Calculated properties

DFT-PBEsol run on VMoN2 in P-6m2, +2% biaxial strain in the (0001) plane finished: strain normal to the (0001) plane = -0.997 %
DFT-PBEsol run on W2GeSi3 in Amm2, -2.25% biaxial strain in the (001) plane finished: density of states within about 0.2 eV of the Fermi level = 0.137 states/eV per atom, energy relative to the unstrained cell = 23.38 meV/atom, mean in-plane stress, positive in tension = -12.31 GPa